Calculated properties

formula, system, theory, remark, In 1s BE shift (initial state only) vs. mean In BE of the defect-free film [eV], initial-state ΔBE(In 1s) vs. the same atom without the defect [eV]
In₂O₃ in the amorphous phase, "In atom (bonded to 5 O; to 6 O without the defect; 3.22 Å from the defect) at interstitial H (charge -1; as a hydroxyl; nearest metals In at 2.5 Å, In at 2.6 Å, In at 2.7 Å, In at 2.8 Å and In at 2.9 Å)", r2SCAN, "not checked against measurements; a learned potential made the glass; it may ionize in a larger cell; metals trap two of the electrons, and in HSE06 such forms are almost never as stable as charge +1; includes a lasting rearrangement of the glass; without the cell's charged background, about 0.2 eV higher per unit of positive charge; with the core hole its sign may differ", 0.10, -0.05
"In-Ga-Zn oxide (amorphous, 3:1:2 metal atomic ratio)", "In atom (bonded to 5 O; to 6 O without the defect; 2.59 Å from the defect) at an O vacancy (charge +2; the missing O was bonded to 2 In, 1 Ga and 1 Zn; nearest metals In at 1.9 Å, Ga at 2.0 Å, In at 2.6 Å, In at 2.9 Å and Zn at 3.2 Å)", r2SCAN, "not checked against measurements; a learned potential made the glass; includes a lasting rearrangement of the glass; without the cell's charged background, about 0.2 eV higher per unit of positive charge; with the core hole its sign may differ", 0.46, 0.25
amorphous In-Ga-Zn oxide (In:Ga:Zn = 3:1:1), "In atom (bonded to 5 O; 3.57 Å from the defect) at an O vacancy (charge 0; the missing O was bonded to 3 In; nearest metals In at 1.7 Å, In at 1.9 Å, In at 2.0 Å, In at 3.6 Å and Zn at 3.7 Å)", r2SCAN, not checked against measurements; a learned potential made the glass; with the core hole its sign may differ, -0.12, -0.04
amorphous In-Zn oxide (In:Zn = 1:1), "In atom (with a share of the trapped electrons; neighbours O at 2.08, 2.09 and 2.10 Å; nearest metal Zn at 2.60 Å; 1.22 Å from the defect) at an O vacancy (charge 0; the missing O was bonded to 1 In and 2 Zn; nearest metals In at 1.2 Å, Zn at 1.8 Å, Zn at 1.8 Å, In at 3.4 Å and Zn at 3.5 Å)", r2SCAN, not checked against measurements; a learned potential made the glass; with the core hole its sign may differ, 0.13, 0.28